DFT results

At the SevenNet-0 (machine-learned potential) level, FeNiTe<sub>2</sub> (P-3m1) (ε<sub>biax</sub> = -3.6% in the (11-20) plane, all other strains zero) shows a strain energy of 32.59 meV atom⁻¹ and an average in-plane stress (σ<sub>xx</sub> + σ<sub>yy</sub>)/2 (tensile > 0) of -8.730 GPa.
According to PET-OMat-S (machine-learned potential), CoNiRuSi<sub>6</sub> (Imm2) (under +4.5% shear between [100] and [001]) has a strain energy of 3.056 meV atom⁻¹ and a shear component of the stress tensor of 1.587 GPa.
According to GFN1-xTB (tight binding), Co<sub>3</sub>NiSi<sub>4</sub> (R3) (-0.75% (0001) biaxial strain) has a strain energy of 0.898 meV atom⁻¹ and an average in-plane stress (σ<sub>xx</sub> + σ<sub>yy</sub>)/2 (tensile > 0) of -1.727 GPa.
According to PET-OMat-S (machine-learned potential), Ca<sub>3</sub>Pb (Pm-3m) (-1% (110) biaxial strain) has a strain energy of 1.174 meV atom⁻¹ and an average in-plane stress (σ<sub>xx</sub> + σ<sub>yy</sub>)/2 (tensile > 0) of -0.585 GPa.
At the EAM (force field) level, hexagonal close-packed rhenium (+1.6% strain along the [1-100] axis, no transverse cell relaxation) shows a strain energy of 7.109 meV atom⁻¹ and a uniaxial stress σ (positive in tension) of 9.630 GPa.
According to optB88-vdW, Sn3PbSe2Te2 (I4/mmm) (+3% biaxial strain in the (001) plane) has a strain energy of 19.92 meV atom⁻¹ and an average in-plane stress (σ<sub>xx</sub> + σ<sub>yy</sub>)/2 (tensile > 0) of 3.071 GPa.
At the PET-OMat-S (machine-learned potential) level, CdMgO<sub>4</sub>Zn<sub>2</sub> (Cm) (under uniaxial strain of +3% in the [010] direction) shows a strain energy of 3.468 meV atom⁻¹ and a uniaxial stress σ (positive in tension) of 2.725 GPa.
According to r2SCAN meta-GGA, Si3GeSn2 (Imm2) (-1% biaxial strain in the (001) plane) has a strain energy of 2.080 meV atom⁻¹ and an average in-plane stress (σ<sub>xx</sub> + σ<sub>yy</sub>)/2 (tensile > 0) of -1.291 GPa.
According to PET-OMat-S (machine-learned potential), wurtzite beryllium telluride (+1.5% strain along the [11-20] axis, no transverse cell relaxation) has a strain energy of 1.738 meV atom⁻¹ and a uniaxial stress σ (positive in tension) of 1.594 GPa.
According to rigid-ion Morse (force field), BaSrTi<sub>2</sub>O<sub>6</sub> (BST50) (P4mm) (ε<sub>biax</sub> = +3% in the (001) plane, all other strains zero) (remark: doubtful) has a strain energy of 23.25 meV atom⁻¹ and an average in-plane stress (σ<sub>xx</sub> + σ<sub>yy</sub>)/2 (tensile > 0) of 9.194 GPa.
According to PBE+D3(BJ), a two-dimensional crystal of BSb (boron antimonide) (in-plane ε<sub>xx</sub> = ε<sub>yy</sub> = +1.2%) has a strain energy of 6.726 meV atom⁻¹ and an average in-plane stress (tensile positive) of 1.457 N/m.
According to PET-MAD-S 1.6 (machine-learned potential), AsGaInP (R3m) (ε<sub>biax</sub> = +1.5% in the (0001) plane, all other strains zero) has a strain energy of 4.928 meV atom⁻¹ and an average in-plane stress (σ<sub>xx</sub> + σ<sub>yy</sub>)/2 (tensile > 0) of 2.099 GPa.
According to GFN1-xTB (tight binding), MoTiS4 (P-3m1) (-1.5% biaxial strain in the (0001) plane) (remark: doubtful: it relaxed to a cell whose proportions differ from the given one's by over 8%) has a strain energy of 4.421 meV atom⁻¹ and an average in-plane stress (σ<sub>xx</sub> + σ<sub>yy</sub>)/2 (tensile > 0) of -2.889 GPa.
According to MACE-MPA-0 (machine-learned potential), AgCoAl (I4mm) (+4.5% biaxial strain in the (001) plane) has a strain energy of 16.80 meV atom⁻¹ and an average in-plane stress (σ<sub>xx</sub> + σ<sub>yy</sub>)/2 (tensile > 0) of 3.987 GPa.
According to DFT (PBEsol), Hg<sub>6</sub>O<sub>7</sub>Si<sub>2</sub> (C2/m) (-1% (010) biaxial strain) has a strain energy of 1.788 meV atom⁻¹ and an average in-plane stress (σ<sub>xx</sub> + σ<sub>yy</sub>)/2 (tensile > 0) of -1.700 GPa.
At the MACE-MPA-0 (machine-learned potential) level, N<sub>3</sub>NbTa<sub>2</sub> (Cm) (-2.4% (001) biaxial strain) shows a strain energy of 24.98 meV atom⁻¹ and an average in-plane stress (σ<sub>xx</sub> + σ<sub>yy</sub>)/2 (tensile > 0) of -15.94 GPa.
According to PET-OMat-S (machine-learned potential), orthorhombic magnesium silicon nitride (Pna2<sub>1</sub>) (+1% (010) biaxial strain) has a strain energy of 1.945 meV atom⁻¹ and an average in-plane stress (σ<sub>xx</sub> + σ<sub>yy</sub>)/2 (tensile > 0) of 2.883 GPa.
According to MEAM (force field), Ni3Cu (I4/mmm) (-1.5% uniaxial strain along [110]) has a strain energy of 1.865 meV atom⁻¹ and a uniaxial stress σ (positive in tension) of -3.689 GPa.
According to MEAM (force field), Fe<sub>3</sub>Mn<sub>2</sub>Ni<sub>7</sub> (Fmmm) (-1% (001) biaxial strain) has a strain energy of 2.405 meV atom⁻¹ and an average in-plane stress (σ<sub>xx</sub> + σ<sub>yy</sub>)/2 (tensile > 0) of -3.375 GPa.
According to DFT-LDA, Sc3AlN4 (C2/m) (-1.6% biaxial strain in the (001) plane) has a strain energy of 8.545 meV atom⁻¹ and an average in-plane stress (σ<sub>xx</sub> + σ<sub>yy</sub>)/2 (tensile > 0) of -8.634 GPa.
At the MACE-MPA-0 (machine-learned potential) level, GaInO<sub>3</sub> (Cm) (under uniaxial strain of +2% in the [001] direction) shows a strain energy of 1.500 meV atom⁻¹ and a uniaxial stress σ (positive in tension) of 2.086 GPa.
At the PBE+D3(BJ) level, InS (indium monosulfide) (P-6m2) (-1.5% (0001) biaxial strain) shows a strain energy of 4.030 meV atom⁻¹ and an average in-plane stress (σ<sub>xx</sub> + σ<sub>yy</sub>)/2 (tensile > 0) of -1.466 GPa.
According to GFN1-xTB (tight binding), Bi<sub>4</sub>Pb<sub>7</sub>Se<sub>13</sub> (C2/m) (under uniaxial strain of -1% in the [100] direction) has a strain energy of 0.387 meV atom⁻¹ and a uniaxial stress σ (positive in tension) of -0.464 GPa.
At the GFN1-xTB (tight binding) level, AlAs<sub>2</sub>Ga (Cm) (ε<sub>biax</sub> = +1.6% in the (100) plane, all other strains zero) shows a strain energy of 5.183 meV atom⁻¹ and an average in-plane stress (σ<sub>xx</sub> + σ<sub>yy</sub>)/2 (tensile > 0) of 2.179 GPa.